Simulation summary

We ran r2SCAN+rVV10 on m-ZrO2 in P21/c co-substituted on the anion sublattice by N (1.56%) and Cl (1.56%) (stress-free, Zr32O62NCl cell) and found that its average dynamical charge of Zr, Born (transverse) is 5.29 e, its average dynamical charge of O, Born (transverse) is -2.66 e, its average dynamical charge of N, Born (transverse) is -3.29 e and its average dynamical charge of Cl, Born (transverse) is -1.23 e.